GaAs (F-43m, #216), substitutional Sc on the Ga sublattice at an anti-phase boundary on (110), after a lateral shift from the ideal structure, charge state 0; r2SCAN (VASP); relaxation volume far from the fault 11.7 Å3
alpha-Al2O3 (R-3c), Si on Al's site next to interstitial H, charge -1, spin 1/2, about C3 symmetry, nucleus: O with 3 Al at 1.78 to 1.88 Å, 2.6 Å from the atom with the most spin, mean of 3 alike; HSE06; oxygen-17 hyperfine interaction tensor eigenvalue closest to zero -42.8 MHz; principal component of A(¹⁷O) with the second-largest magnitude -42.8 MHz; ¹⁷O principal hyperfine coupling constant (largest in magnitude) -64.4 MHz; core contribution to the ¹⁷O Fermi contact term 4.92 MHz
electron-impact ion-pair formation from gas-phase W(OH) giving W⁺ + OH⁻; B2GP-PLYP-D3(BJ)//ωB97X-D3(BJ) (remark: not checked against measurements; a ground state's spin is unsure); thermodynamic threshold energy at 0 K 10.42 eV
bare Cu(111), tricarbonyl(trimethylenemethane)ruthenium adsorbed on a full inhibitor layer of diethyl sulfide (bound by Et2S → C4H9S* + ½ H2; 2.7 per nm²), 1.48 nm² cell; r2SCAN+rVV10 (remark: not checked against measurements); ΔE_ads for the molecularly adsorbed state (negative = stable) -0.40 eV